Relaxed structures from a DFT study of Al on Ge's site at the Lomer edge dislocation in Ge (Fd-3m)

They can include metastable forms and reference structures, such as a clean host or a free molecule. Learned potentials proposed many of the starting structures, and made any amorphous part.

The defect in the dipole's cell (AlGe559), relaxed in r2SCAN:
560
Lattice="19.962 -20.1924 -2.0262 19.9653 20.1924 1.9898 0 0 16.0607" pbc="T T T"
Ge 20.048 -18.036 -0.019
Ge 22.152 -16.591 -0.022
Ge 18.173 -16.546 -0.018
Ge 20.495 -12.269 -0.021
Ge 24.501 -12.273 -0.022
Ge 16.593 -12.208 -0.016
Ge 12.66 -12.084 -0.013
Ge 10.645 -10.764 -0.01
Ge 14.667 -10.764 -0.015
Ge 18.565 -10.791 -0.018
Ge 22.502 -10.818 -0.024
Ge 26.565 -10.849 -0.024
Ge 8.642 -6.775 -0.007
Ge 12.639 -6.773 -0.012
Ge 16.52 -6.608 -0.016
Ge 20.399 -6.487 -0.022
Ge 24.435 -6.445 -0.028
Ge 28.568 -6.301 -0.04
Ge 32.651 -6.302 -0.043
Ge 10.64 -5.479 -0.009
Ge 6.776 -5.268 -0.007
Ge 14.508 -5.267 -0.012
Ge 18.359 -5.054 -0.019
Ge 22.341 -5.029 -0.023
Ge 26.409 -4.95 -0.031
Ge 34.809 -4.953 -0.037
Ge 30.609 -4.743 -0.04
Ge 9.394 -1.314 -0.009
Ge 11.887 -1.314 -0.008
Ge 5.634 -0.824 -0.004
Ge 15.647 -0.822 -0.016
Ge 1.603 -0.746 -0.002
Ge 19.683 -0.745 -0.019
Ge 23.729 -0.691 -0.025
Ge 37.491 -0.692 -0.038
Ge 27.823 -0.545 -0.027
Ge 33.401 -0.545 -0.033
Ge 19.681 -19.443 1.989
Ge 22.336 -15.159 1.987
Ge 18.362 -15.129 1.989
Ge 20.398 -13.696 1.987
Ge 24.424 -13.739 1.984
Ge 16.523 -13.579 1.992
Ge 10.642 -9.427 1.997
Ge 14.665 -9.423 1.992
Ge 18.566 -9.395 1.99
Ge 22.506 -9.364 1.984
Ge 26.576 -9.339 1.98
Ge 30.608 -9.329 1.977
Ge 8.627 -8.106 2.001
Ge 12.658 -8.105 1.996
Ge 16.593 -7.979 1.992
Ge 20.495 -7.915 1.986
Ge 24.506 -7.913 1.981
Ge 28.585 -7.816 1.973
Ge 10.64 -4.177 1.998
Ge 6.864 -3.907 2.001
Ge 14.417 -3.906 1.995
Ge 18.17 -3.638 1.988
Ge 22.158 -3.595 1.984
Ge 26.275 -3.491 1.978
Ge 34.946 -3.493 1.973
Ge 30.612 -3.244 1.982
Ge 8.867 -2.603 1.998
Ge 12.413 -2.603 2
Ge 5.187 -2.221 2.004
Ge 16.095 -2.219 1.993
Ge 20.051 -2.152 1.99
Ge 24.076 -2.107 1.985
Ge 37.143 -2.108 1.97
Ge 28.244 -1.963 1.98
Ge 32.977 -1.963 1.973
Ge 8.273 1.971 2.002
Ge 13.01 1.97 1.996
Ge 4.106 2.112 2.005
Ge 17.18 2.111 1.992
Ge 21.204 2.155 1.988
Ge 25.154 2.224 1.986
Ge 36.068 2.226 1.975
Ge 28.84 2.606 1.977
Ge 32.384 2.606 1.979
Ge 10.64 3.242 1.998
Ge 6.302 3.497 2.001
Ge 14.982 3.494 1.996
Ge 19.098 3.598 1.993
Ge 23.083 3.643 1.991
Ge 26.837 3.909 1.982
Ge 34.387 3.909 1.977
Ge 30.613 4.181 1.98
Ge 8.622 7.832 1.999
Ge 12.667 7.831 1.997
Ge 16.751 7.916 1.997
Ge 20.758 7.919 1.99
Ge 24.66 7.981 1.985
Ge 28.593 8.107 1.981
Ge 10.644 9.345 1.991
Ge 14.685 9.341 1.997
Ge 18.749 9.37 1.993
Ge 22.687 9.399 1.987
Ge 26.588 9.426 1.985
Ge 24.729 13.582 1.985
Ge 16.821 13.743 1.991
Ge 20.853 13.701 1.99
Ge 22.892 15.134 1.988
Ge 18.912 15.161 1.989
Ge 20.047 -18.037 3.997
Ge 22.151 -16.593 3.993
Ge 18.173 -16.546 3.995
Ge 20.495 -12.269 3.995
Ge 24.505 -12.269 3.991
Ge 16.593 -12.208 3.999
Ge 12.66 -12.084 4.002
Ge 10.645 -10.764 4.006
Ge 14.667 -10.763 4
Ge 18.566 -10.79 3.998
Ge 22.503 -10.817 3.992
Ge 26.571 -10.842 3.989
Ge 8.642 -6.775 4.008
Ge 12.64 -6.773 4.003
Ge 16.52 -6.608 3.999
Ge 20.399 -6.487 3.993
Ge 24.434 -6.447 3.99
Ge 28.563 -6.304 3.988
Ge 32.657 -6.306 3.985
Ge 10.64 -5.479 4.006
Ge 6.775 -5.269 4.008
Ge 14.508 -5.267 4.004
Ge 18.359 -5.055 3.997
Ge 22.341 -5.029 3.993
Ge 34.812 -4.952 3.983
Ge 26.405 -4.95 3.99
Ge 30.61 -4.767 3.987
Ge 9.394 -1.314 4.006
Ge 11.887 -1.315 4.007
Ge 5.633 -0.824 4.012
Ge 15.647 -0.823 3.999
Ge 1.602 -0.747 4.013
Ge 19.684 -0.745 3.996
Ge 23.729 -0.691 3.993
Ge 37.491 -0.692 3.979
Ge 27.833 -0.552 3.989
Ge 33.391 -0.553 3.983
Ge 7.862 0.554 4.009
Ge 13.419 0.554 4.003
Ge 3.758 0.693 4.013
Ge 17.526 0.693 4
Ge 21.572 0.748 3.996
Ge 25.607 0.827 3.993
Ge 35.618 0.828 3.98
Ge 29.365 1.317 3.986
Ge 31.859 1.317 3.986
Ge 10.643 4.777 4.006
Ge 6.437 4.959 4.009
Ge 14.85 4.957 4.003
Ge 18.915 5.031 4.001
Ge 22.892 5.06 3.996
Ge 26.745 5.269 3.989
Ge 34.476 5.271 3.984
Ge 30.612 5.483 3.986
Ge 8.593 6.312 4.006
Ge 12.693 6.311 4.004
Ge 16.825 6.45 4.004
Ge 20.854 6.493 3.999
Ge 24.733 6.611 3.993
Ge 28.612 6.777 3.99
Ge 32.611 6.778 3.984
Ge 18.747 10.823 4
Ge 22.686 10.794 3.995
Ge 26.585 10.766 3.992
Ge 14.678 10.851 4.001
Ge 24.659 12.211 3.993
Ge 16.747 12.276 4
Ge 20.757 12.274 3.997
Ge 12.668 12.375 3.996
Ge 19.096 16.594 3.998
Ge 23.079 16.551 3.996
Ge 21.201 18.038 3.995
Ge 19.68 -19.445 6.005
Ge 22.336 -15.159 6.001
Ge 18.359 -15.132 6.004
Ge 20.396 -13.698 6.002
Ge 24.424 -13.739 5.997
Ge 16.522 -13.58 6.007
Ge 10.642 -9.427 6.013
Ge 14.665 -9.423 6.007
Ge 18.566 -9.396 6.005
Ge 22.506 -9.364 6
Ge 26.575 -9.339 5.999
Ge 30.608 -9.329 5.997
Ge 8.627 -8.106 6.016
Ge 12.658 -8.105 6.011
Ge 16.593 -7.979 6.008
Ge 20.495 -7.915 6.003
Ge 24.506 -7.913 6
Ge 28.585 -7.816 6.002
Ge 10.64 -4.177 6.014
Ge 6.864 -3.907 6.016
Ge 14.417 -3.906 6.011
Ge 18.17 -3.638 6.003
Ge 22.158 -3.595 6
Ge 26.275 -3.491 6
Ge 34.946 -3.493 5.994
Ge 30.612 -3.245 5.993
Ge 8.867 -2.603 6.013
Ge 12.413 -2.603 6.015
Ge 5.187 -2.221 6.019
Ge 16.095 -2.219 6.008
Ge 20.051 -2.152 6.005
Ge 24.076 -2.107 6.002
Ge 37.143 -2.108 5.988
Ge 28.245 -1.963 6
Ge 32.977 -1.964 5.993
Ge 8.273 1.97 6.017
Ge 13.01 1.97 6.011
Ge 4.106 2.111 6.02
Ge 17.18 2.111 6.007
Ge 21.205 2.154 6.004
Ge 25.154 2.224 5.998
Ge 36.068 2.226 5.986
Ge 28.84 2.606 5.994
Ge 32.384 2.605 5.995
Ge 10.64 3.241 6.013
Ge 6.302 3.496 6.016
Ge 14.981 3.494 6.011
Ge 19.1 3.597 6.008
Ge 23.083 3.643 6.004
Ge 26.837 3.908 5.997
Ge 34.387 3.909 5.992
Ge 30.613 4.181 5.993
Ge 8.622 7.832 6.014
Ge 12.668 7.83 6.012
Ge 16.747 7.92 6.01
Ge 20.757 7.92 6.006
Ge 24.659 7.981 6
Ge 28.593 8.107 5.997
Ge 10.644 9.343 6.013
Ge 14.679 9.349 6.011
Ge 18.748 9.371 6.009
Ge 22.686 9.399 6.002
Ge 26.587 9.426 6
Ge 24.729 13.582 6
Ge 16.822 13.741 6.009
Ge 20.853 13.701 6.006
Ge 22.892 15.134 6.003
Ge 18.913 15.161 6.006
Ge 20.047 -18.037 8.012
Ge 22.151 -16.592 8.008
Ge 18.17 -16.549 8.011
Ge 20.494 -12.27 8.01
Ge 24.501 -12.273 8.004
Ge 16.593 -12.209 8.014
Ge 12.66 -12.085 8.017
Ge 10.645 -10.764 8.021
Ge 14.666 -10.764 8.015
Ge 18.565 -10.791 8.013
Ge 22.502 -10.818 8.007
Ge 26.565 -10.849 8.004
Ge 8.642 -6.775 8.023
Ge 12.639 -6.773 8.018
Ge 16.52 -6.608 8.015
Ge 20.399 -6.487 8.009
Ge 24.435 -6.446 8.008
Ge 28.568 -6.3 8.015
Ge 32.651 -6.302 8.012
Ge 10.64 -5.479 8.022
Ge 6.776 -5.268 8.024
Ge 14.508 -5.267 8.019
Ge 18.359 -5.055 8.012
Ge 22.341 -5.029 8.01
Ge 34.809 -4.952 8.005
Ge 26.408 -4.95 8.011
Ge 30.61 -4.743 8.015
Ge 9.394 -1.314 8.021
Ge 11.886 -1.314 8.022
Ge 5.634 -0.824 8.027
Ge 15.647 -0.822 8.015
Ge 1.603 -0.747 8.029
Ge 19.683 -0.745 8.012
Ge 23.729 -0.691 8.011
Ge 37.491 -0.692 7.997
Ge 27.822 -0.545 8.005
Ge 33.401 -0.545 7.998
Ge 7.862 0.554 8.024
Ge 13.419 0.554 8.018
Ge 3.759 0.693 8.028
Ge 17.526 0.693 8.015
Ge 21.572 0.747 8.012
Ge 25.604 0.83 8.004
Ge 35.62 0.831 7.991
Ge 29.366 1.316 8
Ge 31.86 1.316 8.002
Ge 10.643 4.777 8.021
Ge 6.436 4.959 8.024
Ge 14.85 4.957 8.018
Ge 18.915 5.031 8.014
Ge 22.894 5.057 8.012
Ge 26.745 5.269 8.004
Ge 34.477 5.27 7.999
Ge 30.612 5.481 8.001
Ge 8.592 6.312 8.023
Ge 12.693 6.311 8.02
Ge 16.825 6.45 8.016
Ge 20.856 6.491 8.014
Ge 24.733 6.61 8.008
Ge 28.613 6.775 8.005
Ge 32.611 6.777 7.999
Ge 18.747 10.823 8.016
Ge 22.686 10.794 8.01
Ge 26.585 10.766 8.008
Ge 14.679 10.851 8.021
Ge 24.659 12.211 8.008
Ge 16.747 12.276 8.019
Ge 20.757 12.274 8.013
Ge 12.668 12.375 8.026
Ge 19.096 16.594 8.015
Ge 23.078 16.551 8.012
Ge 21.201 18.038 8.011
Ge 19.678 -19.445 10.019
Ge 22.336 -15.158 10.016
Ge 18.359 -15.132 10.019
Ge 20.397 -13.697 10.017
Ge 24.424 -13.738 10.013
Ge 16.522 -13.58 10.022
Ge 10.642 -9.427 10.027
Ge 14.664 -9.424 10.022
Ge 18.565 -9.396 10.02
Ge 22.504 -9.364 10.014
Ge 26.572 -9.346 10.006
Ge 30.608 -9.32 10.013
Ge 8.627 -8.106 10.031
Ge 12.658 -8.105 10.026
Ge 16.592 -7.979 10.023
Ge 20.493 -7.915 10.018
Ge 24.504 -7.915 10.015
Ge 28.568 -7.822 10.029
Ge 10.64 -4.177 10.029
Ge 6.864 -3.906 10.031
Ge 14.416 -3.906 10.026
Ge 18.17 -3.637 10.018
Ge 22.159 -3.594 10.016
Ge 26.287 -3.49 10.021
Ge 34.935 -3.492 10.016
Ge 30.613 -3.219 10.024
Ge 8.867 -2.603 10.028
Ge 12.413 -2.603 10.03
Ge 5.187 -2.221 10.034
Ge 16.095 -2.219 10.023
Ge 20.052 -2.153 10.02
Ge 24.083 -2.111 10.018
Ge 37.136 -2.112 10.003
Ge 28.264 -1.961 9.997
Ge 32.958 -1.962 9.99
Ge 8.273 1.97 10.032
Ge 13.01 1.97 10.026
Ge 4.105 2.111 10.035
Ge 17.18 2.111 10.022
Ge 21.205 2.154 10.019
Ge 25.158 2.219 10.016
Ge 36.064 2.221 10.005
Ge 28.84 2.604 10.009
Ge 32.384 2.604 10.01
Ge 10.64 3.241 10.029
Ge 6.302 3.496 10.031
Ge 14.982 3.494 10.026
Ge 19.099 3.598 10.023
Ge 23.086 3.64 10.02
Ge 26.837 3.907 10.012
Ge 34.387 3.908 10.006
Ge 30.612 4.179 10.009
Ge 8.621 7.832 10.03
Ge 12.668 7.831 10.028
Ge 16.751 7.916 10.022
Ge 20.759 7.919 10.021
Ge 24.66 7.981 10.015
Ge 28.594 8.106 10.012
Ge 10.644 9.345 10.035
Ge 14.685 9.341 10.025
Ge 18.749 9.37 10.024
Ge 22.688 9.399 10.017
Ge 26.588 9.425 10.015
Ge 24.729 13.582 10.016
Ge 16.821 13.743 10.027
Ge 20.853 13.701 10.021
Ge 22.892 15.134 10.019
Ge 18.912 15.16 10.022
Ge 20.048 -18.036 12.026
Ge 22.151 -16.592 12.023
Ge 18.17 -16.549 12.026
Ge 20.495 -12.269 12.025
Ge 24.503 -12.27 12.021
Ge 16.593 -12.209 12.029
Ge 12.66 -12.085 12.032
Ge 10.645 -10.764 12.036
Ge 14.667 -10.764 12.031
Ge 18.565 -10.791 12.028
Ge 22.502 -10.818 12.022
Ge 26.568 -10.844 12.02
Ge 8.643 -6.775 12.038
Ge 12.638 -6.774 12.033
Ge 16.516 -6.608 12.03
Ge 20.391 -6.486 12.024
Ge 24.42 -6.442 12.02
Ge 28.566 -6.296 12.018
Ge 32.653 -6.297 12.015
Ge 10.641 -5.479 12.037
Ge 6.778 -5.269 12.039
Ge 14.505 -5.267 12.034
Ge 18.353 -5.055 12.027
Ge 22.331 -5.031 12.024
Ge 26.403 -4.974 12.02
Ge 34.815 -4.976 12.014
Al 30.609 -4.766 12.018
Ge 9.394 -1.314 12.036
Ge 11.887 -1.314 12.037
Ge 5.633 -0.824 12.042
Ge 15.647 -0.822 12.03
Ge 1.601 -0.747 12.044
Ge 19.685 -0.745 12.027
Ge 23.732 -0.692 12.023
Ge 37.488 -0.692 12.01
Ge 27.84 -0.561 12.02
Ge 33.383 -0.562 12.013
Ge 7.862 0.554 12.04
Ge 13.42 0.554 12.033
Ge 3.757 0.693 12.043
Ge 17.527 0.693 12.03
Ge 21.575 0.747 12.027
Ge 25.615 0.821 12.024
Ge 35.609 0.822 12.011
Ge 29.366 1.314 12.016
Ge 31.859 1.314 12.017
Ge 10.643 4.778 12.036
Ge 6.436 4.959 12.039
Ge 14.85 4.957 12.033
Ge 18.914 5.032 12.03
Ge 22.894 5.057 12.026
Ge 26.745 5.268 12.019
Ge 34.476 5.269 12.014
Ge 30.612 5.481 12.017
Ge 8.592 6.312 12.038
Ge 12.693 6.311 12.035
Ge 16.824 6.452 12.033
Ge 20.856 6.491 12.029
Ge 24.733 6.61 12.023
Ge 28.613 6.775 12.02
Ge 32.611 6.777 12.015
Ge 14.683 10.844 12.027
Ge 18.749 10.824 12.031
Ge 22.687 10.794 12.025
Ge 26.586 10.766 12.022
Ge 24.66 12.211 12.023
Ge 16.749 12.274 12.034
Ge 20.759 12.273 12.028
Ge 19.094 16.596 12.03
Ge 23.078 16.552 12.027
Ge 21.2 18.038 12.026
Ge 12.686 12.368 12.053
Ge 19.681 -19.444 14.034
Ge 22.336 -15.158 14.032
Ge 18.359 -15.131 14.034
Ge 20.397 -13.697 14.032
Ge 24.424 -13.737 14.029
Ge 16.522 -13.58 14.037
Ge 10.642 -9.427 14.043
Ge 14.664 -9.424 14.038
Ge 18.565 -9.396 14.036
Ge 22.505 -9.364 14.03
Ge 26.571 -9.347 14.034
Ge 30.608 -9.32 14.021
Ge 8.627 -8.106 14.046
Ge 12.658 -8.105 14.041
Ge 16.592 -7.979 14.038
Ge 20.493 -7.915 14.032
Ge 24.504 -7.915 14.026
Ge 28.567 -7.823 14.007
Ge 10.64 -4.177 14.044
Ge 6.864 -3.906 14.046
Ge 14.416 -3.906 14.041
Ge 18.17 -3.637 14.033
Ge 22.159 -3.593 14.029
Ge 26.286 -3.49 14.018
Ge 34.935 -3.493 14.013
Ge 30.613 -3.218 14.012
Ge 8.867 -2.602 14.044
Ge 12.413 -2.603 14.045
Ge 5.187 -2.221 14.05
Ge 16.095 -2.219 14.038
Ge 20.052 -2.153 14.035
Ge 24.083 -2.111 14.031
Ge 37.136 -2.112 14.016
Ge 28.264 -1.961 14.042
Ge 32.958 -1.962 14.036
Ge 8.273 1.971 14.047
Ge 13.01 1.97 14.041
Ge 17.18 2.111 14.037
Ge 21.205 2.154 14.033
Ge 25.158 2.219 14.029
Ge 36.064 2.221 14.017
Ge 28.84 2.605 14.022
Ge 32.384 2.604 14.024
Ge 10.64 3.242 14.044
Ge 6.302 3.497 14.046
Ge 14.982 3.494 14.041
Ge 19.099 3.598 14.038
Ge 23.086 3.64 14.035
Ge 26.837 3.907 14.028
Ge 34.387 3.908 14.022
Ge 30.613 4.18 14.025
Ge 8.622 7.832 14.045
Ge 12.668 7.831 14.042
Ge 16.748 7.919 14.04
Ge 20.758 7.919 14.036
Ge 24.66 7.981 14.03
Ge 28.593 8.106 14.027
Ge 10.644 9.344 14.044
Ge 14.682 9.346 14.041
Ge 18.748 9.37 14.039
Ge 22.687 9.399 14.033
Ge 26.588 9.426 14.031
Ge 24.733 13.582 14.031
Ge 16.836 13.748 14.04
Ge 20.861 13.702 14.036
Ge 22.897 15.134 14.034
Ge 18.923 15.159 14.036
Ge 4.105 2.111 14.051
Ge 13.419 0.554 16.049
Ge 17.526 0.693 16.045
Ge 21.572 0.747 16.042
Ge 25.605 0.83 16.043
Ge 35.62 0.831 16.03
Ge 29.365 1.316 16.031
Ge 31.859 1.316 16.032
Ge 14.85 4.957 16.049
Ge 18.914 5.032 16.045
Ge 22.894 5.057 16.041
Ge 26.745 5.269 16.034
Ge 34.477 5.27 16.029
Ge 30.612 5.481 16.032
Ge 12.693 6.311 16.049
Ge 16.824 6.452 16.048
Ge 20.856 6.491 16.044
Ge 24.733 6.61 16.039
Ge 28.613 6.776 16.035
Ge 32.611 6.777 16.03
Ge 18.749 10.824 16.046
Ge 22.687 10.794 16.04
Ge 26.586 10.766 16.038
Ge 24.66 12.211 16.038
Ge 16.748 12.274 16.044
Ge 20.759 12.273 16.042
Ge 12.686 12.368 16.031
Ge 19.095 16.596 16.043
Ge 23.078 16.552 16.042
Ge 21.2 18.038 16.041
Ge 7.862 0.554 16.055
Ge 3.759 0.694 16.058
Ge 10.643 4.778 16.051
Ge 6.437 4.959 16.054
Ge 8.592 6.312 16.052
Ge 14.682 10.844 16.056
